Crystal & Symmetry & Method & Electronic DOS at the Fermi energy [per eV per atom] \\
\hline
Sr$_{2}$Ga$_{3}$Al & P-6m2 & r2SCAN & 0.41 \\
Ti$_{2}$NbPd$_{8}$ & C2/m & r2SCAN & 0.47 \\
Y$_{4}$Ge$_{2}$C & Cmce & r2SCAN & 0.053 \\
Ca2Pt4Zn3 & Cmce & r2SCAN & 0.32 \\
Ni$_{3}$Rh$_{2}$Ga$_{8}$ & Cmmm & r2SCAN & 0.43 \\
Pd$_{13}$Zn$_{3}$ & Amm2 & r2SCAN & 0.94 \\
ZrTi$_{2}$ & Cmcm & r2SCAN & 1.13 \\
PtBi2Se & R-3m & r2SCAN+rVV10 & 0.42 \\